Q: What does r2SCAN+rVV10 give for polar orthorhombic (Pca21) ZrO2 with Sc on 6.25% of the cation sites and compensating vacancies on 1.56% of the O sites ((111) film at -2% biaxial strain, one quasi-random Zr30Sc2O63 cell) (remark: not checked against measurements)?
A: The calculated Eg (counting any defect levels) is 3.76 eV.

Task: estimate the r2SCAN+rVV10 result for Hf0.5Zr0.5O2:Sn (6.25 cat%) in the monoclinic P21/c phase (zero stress, one Hf15Zr15Sn2O64 special quasirandom structure (SQS)) (remark: not checked against measurements).
Answer: calculated Eg (counting any defect levels) 4.11 eV

Q: What does HSE06 on r2SCAN+rVV10 geometries give for an untwisted (0°) bilayer of SnSe2 atop GaSe with the bottom-to-top stacking sequence AbbA CaB (stacking sequence read from the bottom up, capital letters denote anions, lattice-matched by strain) (remark: not checked against measurements)?
A: The calculated Eg is 1.12 eV.

Task: estimate the HSE06 on r2SCAN+rVV10 geometries result for a two-dimensional NbOBr2 monolayer with the NbOI2-type lattice (biaxial strain of +4%, optimized from a polar starting geometry) (remark: not checked against measurements).
Answer: calculated Eg 2.05 eV

Q: What does HSE06 on r2SCAN+rVV10 geometries give for polar orthorhombic (Pca21) Hf0.5Zr0.5O2 with Lu on 12.5% of the cation sites and Nb on 12.5% of the cation sites (fully relaxed, one Hf12Zr12Lu4Nb4O64 SQS, uniform switching through the tetragonal P4_2/nmc structure)?
A: The calculated Eg (at the transition state) is 4.71 eV.

Q: What does HSE06 on r2SCAN+rVV10 geometries give for a 5-layer stack of InSe in AbbA BccB AbbA BccB AbbA stacking (stacking written from the bottom layer up, anion sites capitalized) (remark: not checked against measurements)?
A: The calculated Eg is 1.43 eV.

Task: estimate the LDA result for antipolar orthorhombic Pbca ZrO2 with a strontium cation fraction of 3.12% and a compensating oxygen-vacancy concentration of 1.56% of O sites (in-plane lattice fixed to the polar phase's (111) plane at -1% biaxial strain, most stable orientation of this phase, one Zr31SrO63 special quasirandom structure) (remark: not checked against measurements).
Answer: calculated Eg (counting any defect levels) 3.73 eV

Q: What does HSE06 on r2SCAN+rVV10 geometries give for Sn:HfO2 in the antipolar Pbca phase, 25 cation% Sn (zero stress, one Hf24Sn8O64 special quasirandom structure (SQS)) (remark: not checked against measurements)?
A: The calculated Eg (counting any defect levels) is 4.97 eV.